[r2SCAN] CdNiRhSc (F-43m, no. 216): frequency of the lowest Γ-point optical mode (negative values denote imaginary frequencies) = 145.3 1/cm
[LDA] ordered In0.5Al0.5P (P-4m2, no. 115), (100) biaxial strain, ε = -1.5%: elastic strain energy = 4.910 meV atom⁻¹, average in-plane stress (σ_xx + σ_yy)/2 (tensile > 0) = -2.366 GPa